Calculated properties

With GGA-PBEsol, we obtain for Li substituting for Ga (Li(Ga)) (4-fold site) in SnGa3Ni4Sr2 (space group C222, orthorhombic) (sublattice concentration 1/9) a lattice parameter a of 6.031 angstrom, a lattice parameter b of 6.065 angstrom, a c-axis lattice parameter of 9.852 angstrom, an average nearest-neighbor distance at the 4-coordinate dopant site of 2.693 angstrom and a relative change in mean atomic volume of 0.456 %.